Task: estimate the HSE06 ΔSCF on r²SCAN+rVV10 geometries result for a surface Hf atom (bonded to 6 O; 0.9 Å below the adsorbate-free surface's top heavy atom) beside reacted BF3 (split into BF2 (on Hf and O) and F (on Hf)) on bare m-HfO2(001) surface (surface concentration Γ = 0.95 nm⁻²) (remark: its lab check passed, but had no case like this; the surface is metastable, as it has a lower form; its calibration, in a metal, may not carry over; other products may be lower; less sure for a transition metal in a compound).
Answer: core-level Hf 4f7/2 binding energy (from the vacuum level of the adsorbate-free surface, calibrated to one measured line) 22.26 eV